Calculated properties

Formula, Space group, Case, Functional, Result, lab value
rocksalt tantalum monocarbide, Fm-3m, -, RPBE, enthalpy of formation -0.65 eV per atom, "formation enthalpy = -142.7 kJ/mol, or -0.7395 eV/atom (cubic, 298 K)"
NiPtSi4Zr2, Pm, "biaxial ε∥ = +1%, (001) plane", PET-OMat-S (machine-learned potential), volume per atom 15.4 Å³ per atom, -
As4CMoW4, P3m1, "biaxial ε∥ = -2.25%, (11-20) plane", DFT-PBE, DOS within ~0.2 eV of EF 0.439 states/eV per atom; strain-induced change in total energy 19.98 meV per atom; mean in-plane normal stress in the tension-positive convention -9.655 GPa, -
bismuth antimonide, P6_3/mmc, -, MS2, enthalpy of formation 0.08 eV per atom, -